Formula	Symmetry	System	Theory	Remark	Result
COH* → CO* + H* on the Al-terminated NiAl(100) surface	-	-	optB88-vdW//rev-vdW-DF2	the same calculation in rev-vdW-DF2 missed its lab check; only an estimate, as no saddle converged	activation energy from the adsorbed reactant 0.72 eV
amorphous Ga-Zn oxide (Ga:Zn = 2:1)	-	O atom (bonded to 1 Ga and 3 Zn; 2.44 Å from the defect) at an O vacancy holding one H (charge +1; as H on metal; the missing O was bonded to 2 Ga and 1 Zn; nearest metals Ga at 1.7 Å, Zn at 2.0 Å, Ga at 2.5 Å, Zn at 2.9 Å and Ga at 3.1 Å)	r2SCAN	not checked against measurements; a learned potential made the glass; includes a lasting rearrangement of the glass; without the cell's charged background, about 0.2 eV higher per unit of positive charge; with the core hole its sign may differ	initial-state O 1s core-level binding energy shift relative to the O average in the defect-free film 0.46 eV; initial-state O 1s core-level shift (CLS) from the same atom's binding energy in the pristine structure 0.40 eV
hydroxylated wurtzite ZnO(0001) (5.6 bridging OH/nm²)	-	B atom (bonded to 3 Cl, and to O of the surface) of intact adsorbed BCl3, surface coverage 0.92 nm⁻²	PBEsol ΔSCF on r2SCAN+rVV10 geometries	its lab check passed, but had no case like this; the slab has an unscreened polarization field; the slab's own field lowers the top's lines by roughly 0.2 eV against the substrate's; at best metastable, as a reacted form is lower; a bond of the surface opens	B 1s core-level binding energy (CLBE, from the surface's pre-adsorption vacuum level, aligned to one measured peak) 195.42 eV
C_O defect near the interface between amorphous SiO₂ and the amorphous InGaZnO₄ beneath it	-	distance from interface 2 into the amorphous InGaZnO₄: 6.4 Å	r2SCAN	one site in one model; one charge is only metastable; the glass itself may hold the carrier; includes a wider rearrangement of the stack; an unsure charge correction; the same calculation in HSE06 missed its lab check	trap energy ET − EV for the +4/+2 transition, with respect to the a-InGaZnO₄ valence band 1.86 eV
amorphous In-Zn oxide (In:Zn = 1:5)	-	O atom (bonded to 1 In and 3 Zn; 3.89 Å from the defect) at interstitial H (charge +1; as a hydroxyl; nearest metals Zn at 2.2 Å, Zn at 2.3 Å, Zn at 2.4 Å, Zn at 2.5 Å and Zn at 2.6 Å)	r2SCAN	such values missed their lab check; a learned potential made the glass	¹⁷O C_Q 2.36 MHz; η (EFG) 0.83
amorphous SiO2 with 2.1 OSiMe3 and 2.1 OH per nm²	-	Cl atom (bonded to Hf; Cl-Hf 2.34 Å; one of 2 alike) of intact adsorbed HfCl4, coverage 0.69 per nm²	HSE06 ΔSCF on r2SCAN+rVV10 geometries	not checked against measurements; one small patch, and a learned potential made the glass; the surface is metastable, as it has a lower form	Cl 2p3/2 binding energy shift relative to Cl bonded to Hf in gas-phase HfCl₄ -2.52 eV
aqueous etch step in which HF₂⁻ breaks the Si-O bond of the Si(CH₂CH₂CF₃)(CH₃)₂-OSiH₃ cluster (a model for a silylated oxide or low-k layer)	-	extra explicit waters: 3, etchant: 1 M, mechanism: associative	ωB97M-V/SMD//B3LYP-D4	this method missed its lab check	Gibbs free energy of activation ΔG‡ at 25 °C for the greatest climb from the reactants or any previously reached minimum 84.4 kJ mol⁻¹; log10 of the pseudo-first-order Eyring rate constant per bond in s⁻¹ at 25 °C and 1 mol/L etchant -2.0; decimal logarithm of the second-order Eyring rate coefficient per bond in dm³ mol⁻¹ s⁻¹ at 25 °C and infinite dilution -2.0
amorphous indium gallium oxide with an atomic In:Ga ratio of 1:5	-	Ga atom (neighbours O at 1.86, 1.91, 2.06 and 2.12 Å; H at 1.58 Å; nearest metal Ga at 3.17 Å; 1.58 Å from the defect) at an O vacancy holding one H (charge -1; as H on metal; the missing O was bonded to 3 Ga; nearest metals Ga at 1.6 Å, Ga at 1.8 Å, Ga at 2.5 Å, Ga at 3.4 Å and Ga at 3.6 Å)	LAK on r2SCAN geometries	such values missed their lab check; a learned potential made the glass; metals trap two of the electrons, and in HSE06 such forms are almost never as stable as charge +1	C_Q (e²qQ/h) of ⁷¹Ga -17.7 MHz; η (EFG) 0.78
otherwise hydrogen-terminated Si(110) surface	-	band of the symmetric Ge-B stretch of BH2 bonded to two Ge (one mode per cell) at the reacting site after the step B2H6(g) → BH3* + BH3(g) (at two bonded surface atoms (bare Ge and bare Ge)), 1.3 nm² per periodic cell	r2SCAN+rVV10	the product may have lower forms	harmonic frequency 442 cm-1; harmonic frequency with H replaced by D 423 cm-1
Ta₃N₅ (amorphous)	-	one He atom, at one cell's bottleneck, in a ring of 4 Ta and 4 N atoms, centred 1.82 Å from the nearest atom of the undisturbed glass, closest contact He to N 2.04 Å	r2SCAN+rVV10	not checked against measurements; a learned potential made the glass	permeation energy barrier ΔE_perm (top of the easiest pathway through the glass, with the free gas as zero) 1.74 eV; diffusion energy barrier ΔE_diff (top of the easiest pathway through the glass, with the lowest-energy site as zero) 1.52 eV; ZPVE contribution to the permeation energy barrier 0.08 eV
TaSi₂	#180	bound O–vacancy pair, with the vacancy on the Ta site,	RPBE on rescaled r2SCAN geometries	not checked against measurements	log10 of the vacancy concentration per host atom required to trap 50% of the O at 100 °C -24.3; log10 of the vacancy concentration per host atom required to trap 50% of the O at 400 °C -13.7; log10 of the vacancy concentration per host atom required to trap 50% of the O at 800 °C -8.8
reaction ZrCp2Cl2(g) + 2 SiCl4(g) + 10 H2(g) → ZrSi2(s) + 5 C2H4(g) + 10 HCl(g)	-	-	RPBE//rev-vdW-DF2	this method missed its lab check, putting depositions too far uphill	reaction energy (electronic) 7.46 eV; reaction free energy ΔG(T = 200 °C, pi = 1 bar for each gas) 5.58 eV; reaction free energy ΔG(T = 300 °C, pi = 1 bar for each gas) 5.06 eV; reaction free energy ΔG(T = 400 °C, pi = 1 bar for each gas) 4.56 eV
wurtzite GaN	#186	pair made of a cadmium atom occupying a gallium lattice site and a nitrogen vacancy defect, charge state +2	r2SCAN	such values missed their lab check, which had only other elements	initial-state contribution to the Ga 2p XPS binding-energy shift from the pristine crystal, averaged over 2 atoms 2.8 Å from the defect centre 1.79 eV; initial-state Ga 2p core-level binding energy shift relative to the pristine crystal for an atom 2.9 Å from the defect center 1.70 eV; initial-state Ga 2p core-level binding energy shift relative to the pristine crystal for an atom 3.8 Å from the defect center 0.42 eV; initial-state contribution to the Ga 2p XPS binding-energy shift from the pristine crystal, averaged over 2 atoms 4.0 Å from the defect centre 0.41 eV
zinc-blende GaP	-	platinum atom occupying a gallium lattice site, charge -2, spin 1/2, about Cs symmetry, nucleus: P with 3 Ga at 2.31 to 2.33 Å and 1 Pt at 2.32 Å, 2.32 Å from the atom with the most spin, mean of 2 alike	DD-PBE0 on HSE06 geometries	the isotropic part lacks core polarization	³¹P isotropic hyperfine interaction a_iso 29.6 MHz; axial hyperfine parameter b of phosphorus-31 (with A∥ = a + 2b) 13.5 MHz
monoclinic HfO₂	-	interstitial iridium, charge +2, spin 1/2, about Ci symmetry, nucleus: Hf with 7 O at 2.04 to 2.25 Å and 1 Ir at 2.58 Å, 2.58 Å from the atom with the most spin, mean of 2 alike	r2SCAN on HSE06 geometries	hardly checked against measurements for such a metal; the isotropic part lacks core polarization	¹⁷⁷Hf Fermi contact hyperfine interaction -4.03 MHz; ¹⁷⁷Hf anisotropic hyperfine parameter b (A∥ = a + 2b) 0.49 MHz
aqueous cleavage of the Si-O bond of Si(OH)3-OH by OH⁻ with N(CH3)4⁺	-	with 3 extra water molecules treated explicitly, 1 mol L⁻¹ preassembled etchant, via an associative pathway	ωB97M-V/SMD//B3LYP-D4	this method missed its lab check	ΔE_elec of the reactant complex vs. separated reactants -90.2 kJ mol⁻¹; electronic energy of transition state 1 (silicon–oxygen bond formation) referenced to the infinitely separated reactants -39.3 kJ mol⁻¹; electronic energy of the adduct intermediate relative to the separated reactants -72.8 kJ mol⁻¹; ΔE_elec of the Si–O bond-breaking transition state TS2 vs. separated reactants -40.4 kJ mol⁻¹; electronic energy of the post-reaction complex with respect to the separated reactants -86.2 kJ mol⁻¹
bixbyite In2O3	Ia-3	Hf on In's site next to N on O's site, charge 0, on the In site with 6 O at 2.13 to 2.23 Å	r2SCAN	-	Q_O (Bader, single atom at r = 3.2 Å from the defect centre) -1.29 e; Q_O (Bader, single atom at r = 3.4 Å from the defect centre) -1.28 e; Q_In (Bader, single atom at r = 3.5 Å from the defect centre) 1.93 e; average net Bader charge of 2 oxygen atoms at a distance of 3.6 Å from the defect centre -1.29 e; Q_In (Bader, single atom at r = 3.8 Å from the defect centre) 1.93 e; Q_O (Bader, single atom at r = 4.4 Å from the defect centre) -1.29 e
reaction AlH(CH3)2* → AlH(CH3)* + CH3* on Al-terminated γ-TiAl(110) precovered with 7.3 I per nm²	-	slab cell with a surface area of 1.37 nm²	RPBE//rev-vdW-DF2	the layer has a lower arrangement that the search missed; the barrier may be too high, as the path starts above the reactants' lowest state; the surface itself rearranges; counts from the reactant's rearranged layer; the top may be too high, as its layer is in a higher form than the reactant's; the search may have missed a lower arrangement of the layer; may include a further rebuilding of the surface; any barrier to entering the layer is left out; no saddle was found on the path	E_max(proposed path) − E(gas-phase reactant) 1.43 eV
clean Ag(111)	-	surface Ag atom (bonded to 9 Ag, and to Cl and Mo of the adsorbate; level with the adsorbate-free surface's top heavy atom) beside the adsorbed product of the step MoCl5 → MoCl4* + Cl*, surface coverage 0.87 nm⁻²	r2SCAN on r2SCAN+rVV10 geometries	may be in another magnetic state; the product may have lower forms; may include a change of magnetic state	atoms-in-molecules (AIM) charge on Ag with the core vacancy present and its charge counted 0.56 e
rutile GeO₂(110) fluorinated to 5.6 terminal F and 5.6 bridging F per nm²	-	etch step *GeF + HCl(g) → *GeF-Cl + H (on 1 O) (HCl splitting its H-Cl bond), A_cell = 1.07 nm²	r2SCAN+rVV10	sensitive to the slab's thickness	zero-point energy correction to the adsorption energy prior to reaction 0.03 eV
bare Mo(110)	-	band of the bend of CH bonded to two C, Mo and Pt (mixed with the rock of CH3 bonded to C; bend of CH bonded to two C and three Mo; one mode per cell) at the reacting site after the step Pt(MeCp)Me3 → Pt(MeCp)Me2* + Me*, 1.1 nm² cell	r2SCAN+rVV10	other bonds also changed, which the equation doesn't show; the product may have lower forms	weight of the assigned motion in the band 39 %
transition state of the gas-phase reaction Hf(CH3O)(MeCp)2(CH3) + HOSiH2OSiH2OH → Hf(OSiH2OSiH2OH)(CH3O)(MeCp)(CH3) + MeCpH	-	singlet path, step 2 of 2; path: direct proton transfer from the second OH; second reactant: a molecular model of a pair of neighbouring silanols; surface modeled: silica; MeCpH: 1-methylcyclopentadiene	ωB97X-D3(BJ)	-	Hf–O distance (bond formed in the reaction) 2.27 angstrom; Hf-O Mayer bond order (bond formed by the reaction) 0.41; H–C distance (bond formed in the reaction) 1.10 angstrom; H-C Mayer bond order (bond formed by the reaction) 0.91; H–O distance (bond formed in the reaction) 1.22 angstrom; H-O Mayer bond order (bond formed by the reaction) 0.45
MoOI₃ adsorbed on the (110) facet of tetragonal-phase MoSi₂ terminated by molybdenum and silicon	-	-	r2SCAN+rVV10//rev-vdW-DF2	the same calculation in rev-vdW-DF2 missed its lab check on binding energies	harmonic ΔG_ads at 200 °C, 10 Pa -3.99 eV; harmonic ΔG_ads at 300 °C, 10 Pa -3.67 eV; harmonic ΔG_ads at 400 °C, 10 Pa -3.36 eV
amorphous indium zinc oxide with an atomic In:Zn ratio of 2:1	-	Zn atom (bonded to 4 O; 2.44 Å from the defect) at interstitial H (charge -1; as a hydroxyl; nearest metals Zn at 2.3 Å, Zn at 2.4 Å, Zn at 2.7 Å, In at 2.7 Å and In at 3.0 Å)	r2SCAN	not checked against measurements; a learned potential made the glass; it may ionize in a larger cell; metals trap two of the electrons, and in HSE06 such forms are almost never as stable as charge +1; without the cell's charged background, about 0.2 eV higher per unit of positive charge; with the core hole its sign may differ	initial-state Zn 1s core-level binding energy shift relative to the Zn average in the defect-free film 0.28 eV; initial-state Zn 1s core-level shift (CLS) from the same atom's binding energy in the pristine structure 0.14 eV